formula, symmetry, case, functional, remark, result
ZnBe2Te3, P61, -, r²SCAN+rVV10, -, net magnetic moment 0.00 μB/atom
orthorhombic Ti4Ni2Pt3, "Cmmm, No. 65", -, r2SCAN meta-GGA, the magnetic order is undecided, largest atomic moment 0.48 μB; magnetisation 0.11 T; size of the spin polarisation at Fermi level 12 %; lead of parallel spins over the best other order 1 meV per magnetic atom
trigonal BSF, "P-3m1, No. 164", -, optB86b-vdW, -, formation energy -1.52 eV/atom
rhombohedral LaBi8Fe7(BO3)16, "R-3, No. 148", -, r²SCAN+U, -, density 5.85 g/cm³
tetragonal KCo3Al6Si2, "P4mm, No. 99", -, r2SCAN meta-GGA, -, net magnetic moment 0.00 μB/atom
trigonal MgZrF6, "P312, No. 149", -, r2SCAN meta-GGA, -, formation energy -3.97 eV/atom
AgVO4, C2/c, -, r²SCAN+U, -, volume 16.2 Å³/atom
monoclinic Ag4ZrO5, "C2/m, No. 12", -, r2SCAN meta-GGA, -, calculated band gap 0.00 eV
trigonal Ag4Au9Ga2, "P31m, No. 157", slab: large, r2SCAN meta-GGA, −0.63 eV on another face, adsorption energy of COOH by r2SCAN -0.31 eV
orthorhombic TiV5W3Ag, "Pmma, No. 51", -, r2SCAN meta-GGA, -, volume 14.8 Å³/atom
cubic CuPS, "P2_13, No. 198", -, r2SCAN meta-GGA, -, density 4.43 g/cm³; energy above competing phases 211 meV/atom; cohesive energy 3.50 eV/atom; states at Fermi level 0.51 per eV per atom
monoclinic KNdCuWO6, "P2_1/m, No. 11", -, HSE06 hybrid DFT, -, density 6.53 g/cm³; energy above competing phases 48 meV/atom
hexagonal YBe2, "P6/mmm, No. 191", -, r2SCAN meta-GGA, -, volume 16.8 Å³/atom
hexagonal YTaN2, "P6_3/mmc, No. 194", -, r2SCAN meta-GGA, -, shear modulus 175 GPa; Young's modulus 429 GPa
orthorhombic HgSn15S16, "Cmc2_1, No. 36", -, HSE06 hybrid DFT, -, calculated band gap with spin-orbit coupling 1.33 eV
hexagonal LiNiAl2, "P6_3/mmc, No. 194", "(21-30) face, no spin", r2SCAN meta-GGA, -, surface energy 1.19 J/m2